Computed values

Task: estimate the transition-state theory on ωB97M-V//r2SCAN+rVV10 result for the reaction O-H* + B2H6 → O-B2H5* + H2 on amorphous HfO2 with 6.7 OH per nm² (1.19 nm² cell, gas at 10 Pa) (remark: r2SCAN+rVV10 missed its lab check on sticking probabilities; a lower path may exist; one patch of a glass that a learned potential made; other bonds change too).
Answer: Arrhenius activation energy of the reaction from the adsorbed state (250 °C) 0.97 eV, log10 of the rate constant of the reaction from the adsorbed state in s⁻¹ (250 °C) 1.5, log10 of the reverse rate constant in s⁻¹ (250 °C) 1.2 and log10 of the reaction probability per collision (250 °C) -8.7

Q: What does transition-state theory on rev-vdW-DF2//r2SCAN+rVV10 give for the reaction [C2H6N]* + Ru(acac)2(CO)2 → [C2H6N]Ru(acac)2(CO)* + CO (Ru(acac)2(CO)2 = bis(acetylacetonato)dicarbonylruthenium) at a full inhibitor layer of bis(dimethylamino)dimethylsilane (bound by SiMe2(NMe2)2 → SiC4H12N* + C2H6N*; 1.1 per nm²) on bare TiN(100) (1.78 nm² cell, gas at 10 Pa) (remark: not checked against measurements; a structure isn't fully relaxed; from a constrained structure, not a true saddle; the true top may be higher; with estimated vibrations)?
A: The Arrhenius activation energy of the reaction from the adsorbed state (250 °C) is 2.59 eV, the log10 of the rate constant of the reaction from the adsorbed state in s⁻¹ (250 °C) is -11.9 and the log10 of the reaction probability per collision (250 °C) is -24.8.

Q: What does transition-state theory on optB88-vdW//r2SCAN+rVV10 give for the reaction O-H* + Cu(hfac)2 → O-Cu(hfac)* + Hhfac (Cu(hfac)2 = bis(hexafluoroacetylacetonato)copper) at a full inhibitor layer of (dimethylamino)trimethylsilane (bound by SiMe3(NMe2) + H* → SiC3H9* + C2H7N; 2.8 per nm²) on non-crystalline SiO2 with 4.1 surface OH groups per square nanometer (1.45 nm² supercell, gas pressure 10 Pa) (remark: not checked against measurements; crowded by its periodic images; one patch of a glass that a learned potential made; the slab has a lower form; with estimated vibrations)?
A: The Arrhenius activation energy of the reaction from the adsorbed state (250 °C) is 2.04 eV and the log10 of the rate constant of the reaction from the adsorbed state in s⁻¹ (250 °C) is -8.0.

Task: estimate the transition-state theory on r2SCAN+rVV10 result for the reaction RuCp2 → C10H9Ru* + H* (by C-H scission, on the surface's metal atoms; RuCp2 = bis(cyclopentadienyl)ruthenium) on (110) face of tungsten with a half monolayer of atomic oxygen adsorbed in threefold hollow positions (2×1 periodicity) (1.13 nm² supercell, gas pressure 10 Pa) (remark: this method missed its lab check on sticking probabilities).
Answer: Arrhenius activation energy of the reaction from the adsorbed state (250 °C) 0.51 eV, log10 of the prefactor of the reaction from the adsorbed state in s⁻¹ (250 °C) 12.1, log10 of the rate constant of the reaction from the adsorbed state in s⁻¹ (250 °C) 7.2, log10 of the reverse rate constant in s⁻¹ (250 °C) 3.7 and log10 of the reaction probability per collision (250 °C) -2.3

Task: estimate the transition-state theory on r2SCAN+rVV10 result for the reaction HfCl4 → HfCl3* + Cl* at a full inhibitor layer of CF3COOH (bound by CF3COOH → C2O2F3* + ½ H2; 6.1 per nm²), less one molecule per cell, on clean Cu(111) surface (1.48 nm² supercell, gas pressure 10 Pa) (remark: not checked against measurements; from a constrained structure, not a true saddle; the inhibitors move aside, over an unknown barrier; the top may be a constrained point on the way into the layer; with estimated vibrations).
Answer: Arrhenius activation energy of the reaction from the adsorbed state (250 °C) 0.29 eV, log10 of the prefactor of the reaction from the adsorbed state in s⁻¹ (250 °C) 13.1, log10 of the rate constant of the reaction from the adsorbed state in s⁻¹ (250 °C) 10.3 and log10 of the reverse rate constant in s⁻¹ (250 °C) 1.6

Task: estimate the transition-state theory on r2SCAN+rVV10 result for the reaction Ru(EtCp)2 → C14H17Ru* + H* (by C-H scission; Ru(EtCp)2 = bis(ethylcyclopentadienyl)ruthenium) at a full inhibitor layer of chlorotrimethylsilane (bound by SiMe3Cl → SiC3H8Cl* + ½ H2; 2.5 per nm²), less one molecule per cell, on bare Ru(0001) (1.57 nm² cell, gas at 10 Pa) (remark: not checked against measurements; the inhibitors move aside, over an unknown barrier; with estimated vibrations).
Answer: Arrhenius activation energy of the reaction from the adsorbed state (250 °C) 0.29 eV, log10 of the prefactor of the reaction from the adsorbed state in s⁻¹ (250 °C) 13.1, log10 of the rate constant of the reaction from the adsorbed state in s⁻¹ (250 °C) 10.3, log10 of the reverse rate constant in s⁻¹ (250 °C) 7.2 and log10 of the reaction probability per collision (250 °C) -1.1